Calculated properties

compound; symmetry; method; volume per atom [Å³ per atom]
AgCoZr2; P4/mmm; r²SCAN; 18
ordered Cs1.5Li0.5MgCl4; P-3m1; r2SCAN+rVV10; 30